Task: estimate the r2SCAN meta-GGA result for HfTiAuIn (space group No. 99).
Answer: interband part of Im ε(ω) at a photon energy of 0.5 eV 66, interband part of Im ε(ω) at a photon energy of 0.75 eV 39, interband part of Im ε(ω) at a photon energy of 1 eV 36, interband part of Im ε(ω) at a photon energy of 1.25 eV 26, interband part of Im ε(ω) at a photon energy of 1.5 eV 18 and interband part of Im ε(ω) at a photon energy of 2 eV 15

Q: What does r2SCAN meta-GGA give for LaY2PdPt2Sn3 (space group No. 38)?
A: The interband part of Im ε(ω) at a photon energy of 0.5 eV is 27, the interband part of Im ε(ω) at a photon energy of 0.75 eV is 19, the interband part of Im ε(ω) at a photon energy of 1 eV is 32, the interband part of Im ε(ω) at a photon energy of 1.25 eV is 27, the interband part of Im ε(ω) at a photon energy of 1.5 eV is 29 and the interband part of Im ε(ω) at a photon energy of 2 eV is 21.